DFT results

the study of a defect in HSE06 (with r2SCAN's lattice and size correction) run on Ac2HgS4 [I-42d], Ge on Ac's site finished: HSE06 depth of the Ge donor level below the CBM = 1.90 eV, acceptor transition level of the defect above the valence band maximum (HSE06) = 0.90 eV, deepest defect level from the nearest band edge (HSE06) = 0.90 eV